1. cubic yttrium sesquioxide, $\mathrm{Si_{Y}}$–$\mathrm{Zr_{Y}}$ complex, charge state -2, Y site with 6 O neighbours at 2.25–2.33 Å and Y site with 6 O neighbours at 2.28 Å: r2SCAN (remark: such values missed their lab check) initial-state O 1s binding-energy shift from the perfect crystal (one atom 2.0 Å from the defect's centre) -0.92 eV, initial-state O 1s binding-energy shift from the perfect crystal (one atom 2.1 Å from the defect's centre) -0.58 eV, initial-state O 1s binding-energy shift from the perfect crystal (one atom 2.3 Å from the defect's centre) 0.17 eV, initial-state O 1s binding-energy shift from the perfect crystal (one atom 3.1 Å from the defect's centre) 0.06 eV, initial-state O 1s binding-energy shift from the perfect crystal (one atom 3.2 Å from the defect's centre, the lower in value of 2 sorts there) -1.14 eV, initial-state O 1s binding-energy shift from the perfect crystal (one atom 3.2 Å from the defect's centre, the higher in value of 2 sorts there) -0.17 eV
2. monoclinic ZrO2 (P21/c), Al on Zr's site next to Ga on Zr's site, charge 0: r2SCAN (remark: such values missed their lab check) initial-state O 1s binding-energy shift from the perfect crystal (one atom 0.6 Å from the defect's centre) 1.73 eV, initial-state O 1s binding-energy shift from the perfect crystal (one atom 1.1 Å from the defect's centre) 2.16 eV, initial-state O 1s binding-energy shift from the perfect crystal (one atom 2.5 Å from the defect's centre, the lower in value of 2 sorts there) -0.20 eV, initial-state O 1s binding-energy shift from the perfect crystal (one atom 2.5 Å from the defect's centre, the higher in value of 2 sorts there) 0.01 eV, initial-state O 1s binding-energy shift from the perfect crystal (one atom 3.0 Å from the defect's centre, the 3rd highest in value of 3 sorts there) -0.47 eV, initial-state O 1s binding-energy shift from the perfect crystal (one atom 3.0 Å from the defect's centre, the 2nd highest in value of 3 sorts there) -0.28 eV
3. monoclinic hafnium(IV) oxide, $\mathrm{Mg_{Hf}}$–$\mathrm{Ti_{Hf}}$ complex, charge state 0: r2SCAN (remark: such values missed their lab check) initial-state O 1s binding-energy shift from the perfect crystal (one atom 3.0 Å from the defect's centre, the lower in value of 2 sorts there) -0.42 eV, initial-state O 1s binding-energy shift from the perfect crystal (one atom 3.0 Å from the defect's centre, the higher in value of 2 sorts there) 0.06 eV, initial-state O 1s binding-energy shift from the perfect crystal (one atom 3.1 Å from the defect's centre) 2.34 eV, initial-state O 1s binding-energy shift from the perfect crystal (one atom 3.2 Å from the defect's centre) -0.50 eV, initial-state O 1s binding-energy shift from the perfect crystal (one atom 3.7 Å from the defect's centre) 0.34 eV, initial-state O 1s binding-energy shift from the perfect crystal (one atom 3.9 Å from the defect's centre) -0.33 eV